crystal, system, theory, remark, result
CoRh2Se6, "slab model of the (100) surface, about 9 Å thick (on the ordered crystal's own axes)", HSEsol+SOC, "doubtful: the average over energy may be far from the value at the Fermi level itself, and can even change the other way", DOS near E_F (about ±0.2 eV) 0.559 states/eV per atom
Ru6Ti5As, "slab model of the (001) surface, about 13 Å thick (on the ordered crystal's own axes), with V for the outermost Ti", PBEsol, -, DOS near E_F (about ±0.2 eV) 0.635 states/eV per atom; spin polarization P close to the Fermi level -4.08 %; maximum spin magnetic moment on a single atom 0.701 μ_B